a mean-field microkinetic model on optB88-vdW//rev-vdW-DF2 (worse than guessing on published processes) gives thermal atomic layer deposition of Ni2Al3 from sequential pulses of Ni(acac)2 and Al(C2H5)3 on the Al-terminated Ni2Al3(10-11) surface (doses: 10 Pa for 2 s then 100 Pa for 10 s, with 5 s purges, acac: acetylacetonate) (remark: this model missed its lab check; the precursor already loosens a ligand as it lands; the model has no sink for the precursor's carbon, so any that stays limits growth; no growth of Ni2Al3, with solid C favoured; that may be false, as this functional puts deposition too far uphill; the co-reactant alone keeps depositing its own metal) a net number of Al atoms deposited per unit area per cycle at 200 °C of 0.00 atoms/nm², a net number of Ni atoms deposited per unit area per cycle at 200 °C of 0.00 atoms/nm², a net number of Al atoms deposited per unit area per cycle at 300 °C of 0.00 atoms/nm², a net number of Ni atoms deposited per unit area per cycle at 300 °C of 0.00 atoms/nm², a net number of Al atoms deposited per unit area per cycle at 400 °C of 0.00 atoms/nm² and a net number of Ni atoms deposited per unit area per cycle at 400 °C of 0.00 atoms/nm².

a mean-field microkinetic model on rev-vdW-DF2 (worse than guessing on published processes) predicts that thermal ALD of CuAl on Al/Cu-terminated η2-CuAl(001) (axes b < c < a) from Cu(hfac)(vtms), then AlH(CH3)2 (doses: 10 Pa for 2 s then 100 Pa for 10 s, with 5 s purges, hfac: hexafluoroacetylacetonate, vtms: vinyltrimethylsilane, SiC5H12) (remark: this model missed its lab check; the precursor already loosens a ligand as it lands; the model has no sink for the precursor's carbon, so any that stays limits growth; some by-products' volatility is assumed; saturation is unsure, as dense layers rebuild the surface; the cycles deposit an excess of the co-reactant's metal, with solid Al2O3 favoured; the co-reactant alone keeps depositing its own metal; not yet steady) has a net number of Al atoms deposited per unit area per cycle at 200 °C of 1800 atoms/nm², a net number of Cu atoms deposited per unit area per cycle at 200 °C of 0.00 atoms/nm², a net number of Al atoms deposited per unit area per cycle at 300 °C of 480000 atoms/nm² and a net number of Cu atoms deposited per unit area per cycle at 300 °C of 0.017 atoms/nm².